Computed values

With r2SCAN+SOC, we obtain for MnPd$_{3}$ [Fm$\bar{3}$m] a magnetocrystalline anisotropy constant of 0.53 MJ/m³ and an E$_{MAE}$ of 0.20 meV per magnetic atom.